HSE06+D3(BJ)//r2SCAN+rVV10 run on Pt_4/β-Si3N4(10-10), NH2 density 4.5 nm⁻², NH density 4.5 nm⁻², lowest-energy geometry found, no chemical reaction with the support (remark: the same calculation in r2SCAN+rVV10 missed its lab check; rests on an intact structure that is metastable against reacting with the surface; the flat form isn't level) finished: cohesive energy per atom of the adsorbed cluster, including its bonding to the surface, vs. free atoms (positive = bound) = 3.77 eV, fragmentation energy into adsorbed clusters of 2 and 2 atoms = 3.11 eV